## wurtzite aluminium nitride, vacancy–silicon defect pair (VAl–SiAl), charge +1, spin 3/2, about C1 symmetry, nucleus: Al with 4 N at 1.87 to 1.89 Å, 1.87 Å from the atom with the most spin
r2SCAN on HSE06 geometries results
remark: the ground state is unsure; the sign means little, as η is near 1
aluminum-27 nuclear quadrupole coupling eQV_zz/h: -2.71 MHz

## alpha-aluminum(III) oxide, vacancy–carbon defect pair (VAl–CAl), charge +2, spin 2, about C1 symmetry, nucleus: Al with 6 O at 1.83 to 2.01 Å, 1.86 Å from the atom with the most spin
r2SCAN on HSE06 geometries results
remark: the ground state is unsure
aluminum-27 nuclear quadrupole coupling eQV_zz/h: -2.64 MHz
Voronoi spin population of the atom: -0.007 electrons

## bixbyite diindium trioxide (Ia-3), aluminum–aluminum defect pair (AlIn–AlIn), charge +1, spin 1/2, on the In site with 6 O at a mean 2.18 Å and the In site with 6 O at a mean 2.19 Å, about C1 symmetry, nucleus: Al with 5 O at 1.84 to 1.95 Å, part of the defect, 2.85 Å from the atom with the most spin
PBEsol on HSE06 geometries results
aluminum-27 nuclear quadrupole coupling eQV_zz/h: 6.18 MHz
Voronoi spin population of the atom: -0.001 electrons

## rutile SnO2 (P42/mnm), Al on Sn's site next to Al on Sn's site, charge 0, spin 1, about C1 symmetry, nucleus: Al with 6 O at 1.87 to 2.17 Å, part of the defect, 2.17 Å from the atom with the most spin
PBEsol on HSE06 geometries results
remark: not a gapped ground state in this method
aluminum-27 nuclear quadrupole coupling eQV_zz/h: -3.37 MHz
Voronoi spin population of the atom: -0.007 electrons

## diamond (carbon), nitrogen–aluminum defect pair (NC–AlC), charge -1, spin 1/2, about Cs symmetry, nucleus: Al with 1 N at 1.71 Å and 3 C at 1.78 to 1.80 Å, part of the defect, 2.64 Å from the atom with the most spin
HSE06 hybrid DFT results
aluminum-27 nuclear quadrupole coupling eQV_zz/h: 8.86 MHz
η: 0.09
Voronoi spin population of the atom: 0.002 electrons
atomic p spin population ρ_p (PAW sphere): -0.002 electrons
d contribution to the site's PAW-sphere spin magnetisation: 0.001 electrons